{"formula": "V-doped β-Ga2O3 (C2/m, 4.17% of Ga sites substituted, 1.6×10²¹ cm⁻³)", "case": "periodic neutral impurity centers of C1h symmetry, 6 O in the first coordination shell, pristine r2SCAN lattice vectors, non-SOC calculation", "xc": "TASK on r²SCAN geometries", "remark": "not checked against measurements", "calculated mean position of the lowest impurity band in the majority spin channel within the gap above E_VBM [eV]": 2.36, "calculated bottom of the lowest-lying majority-spin impurity band within the bandgap, relative to the VBM [eV]": 2.34, "calculated upper band edge of the lowest majority-channel dopant band within the bandgap, referenced to the VBM [eV]": 2.38, "filling fraction of the lowest in-gap impurity band in the majority spin channel [%]": 100, "localisation on the V atom of the lowest majority-spin in-gap impurity band [%]": 88, "V-neighbor fraction of the lowest majority-spin IB in the gap [%]": 7}